First-principles data

Crystal & Space group & System & Theory & Remark & Result & experiment \\
\hline
ordered Hf0.5Ti0.5O2 & P21 & - & DFT-r2SCAN & - & volume 10.2 Å³ per atom & - \\
Nb6AlSn & Pm-3 & - & DFT-PBEsol & - & net moment 0.00 μB per atom & - \\
HgZn2Se3 & Imm2 & pair: Hg Zn & a learned potential, in random cells that it relaxed and DFT didn't & - & ordering energy by a learned potential, in cells that it relaxed and DFT didn't 4 meV per atom & - \\
Cd2B9N9 & P-6 & (0001) surface & DFT-r2SCAN & - & surface energy 0.06 J/m² & - \\
LiAl7 & P4/mmm & - & r2SCAN with the coupling to phonons & - & Sommerfeld coefficient γ in r2SCAN, with any correction for spin-orbit coupling 9.18 mJ/(mol K²) & - \\
strontium pyroantimonate (Sr2Sb2O7) & Fd-3m & - & DFT-HSE06 & - & calculated band gap 0.10 eV & Sr2Sb2O7 (Imma): band gap = 3.86 eV \\
TmCuMgS3 & R3m & temperature: 300 & r2SCAN+rVV10 & - & lattice thermal conductivity along c at 300 K by the Boltzmann equation in r2SCAN 3.48 W/(m K) & - \\
CdGa2SiP4 & I-42m & - & r2SCAN, harmonic & - & lowest optical phonon at Γ (negative if imaginary) by r2SCAN 85 cm⁻¹; highest phonon at Γ without the LO shift by r2SCAN 481 cm⁻¹; lowest phonon among the waves that double the cell (negative if imaginary) by r2SCAN 68 cm⁻¹; most imaginary phonon (negative, or 0 if there is none) by r2SCAN 0 cm⁻¹; top of the phonon spectrum by r2SCAN 498 cm⁻¹; mean phonon frequency by r2SCAN 257 cm⁻¹ & - \\
Cs4MgSb2 & R-3m & - & r2SCAN+rVV10 & - & bulk modulus 11 GPa & - \\
Nd2SbTe5 & Amm2 & - & DFT-r2SCAN & - & spin polarisation of the current, negative for the minority spin 0.00 %; lowest plasma frequency of any direction 0.96 eV; highest plasma frequency of any direction 5.42 eV; resistivity times mean free path 25.2 10⁻¹⁶ Ω m²; resistivity times mean free path, along the best axis 16.9 10⁻¹⁶ Ω m²; resistivity times mean free path, along the worst axis 161.8 10⁻¹⁶ Ω m² & - \\
Y3Ni3InSb2 & Imm2 & (121) surface, no spin & DFT-r2SCAN & - & surface energy 1.27 J/m² & - \\
Sr4Bi2Te & I-42d & - & r2SCAN+rVV10 & - & shear modulus 21 GPa; Young's modulus 53 GPa & - \\
Fe3Rh2Ir3 & P4/mmm & double counting: fixed, bands: r2scan, kelvin: 600 & r2SCAN+DMFT at 600 K with a fixed double counting & - & resistivity's change with a tenth of the assumed scattering rate 31 %; paramagnet's power factor at 600 K by DMFT 0.0 μW/(cm K²); electrons' thermal conductivity at 600 K by DMFT 49.0 W/(m K) & - \\
double perovskite Ca2FeWO6 & P21/c & - & Boltzmann equation in r2SCAN+U & without scattering by spins & ratio of the best direction's lattice thermal conductivity to the worst's at 300 K by the Boltzmann equation in r2SCAN+U 1.27; lattice thermal conductivity in its worst direction at 300 K by the Boltzmann equation in r2SCAN+U 3.83 W/(m K); mean lattice thermal conductivity in r2SCAN+U at 300 K 4.20 W/(m K) & - \\
AlGeSi3Te & R-3m & - & r2SCAN+rVV10 & - & calculated band gap 0.93 eV & - \\
Y3N2S & P-3m1 & wavelength: 555, thickness: 200 & DFT-PBEsol & - & contrast of the reflectance between polarisations at 555 nm 3 points & - \\
HfZrO4 & P-4m2 & - & DFT-r2SCAN & - & volume 11.1 Å³ per atom & - \\
ErHg2In & Fm-3m & (111) surface & DFT (LDA) & - & surface energy 0.74 J/m² & - \\
RaLa2ZnTe5 & I4/mcm & - & DFT-HSE06 & - & calculated band gap 0.89 eV & - \\
Bi2SeS2 & R-3m & - & DFT-r2SCAN & - & calculated least direct gap 1.30 eV & - \\
chromium monotelluride (CrTe) & Fm-3m & - & phonons alone in PBEsol, with the spins held in order, at 300 K & - & phonon-limited resistivity at 300 K 18.08 μΩ cm; phonon-limited mean free path of electrons at 300 K 12.1 nm & CrTe (B8_1 (NiAs type), P63/mmc): resistivity = 500 μΩ cm (298 K) \\
CsPt9AgGeSb2 & Amm2 & - & DFT-r2SCAN & - & bulk modulus 79 GPa & - \\
CsGaP2 & Cmme & - & r2SCAN's bands fitted to HSE06's (with spin-orbit coupling) & - & band gap of the bands used, in HSE06 with spin-orbit coupling 1.00 eV & - \\
ScSnP2 & R-3m & - & DFT-r2SCAN & - & volume 20.4 Å³ per atom & - \\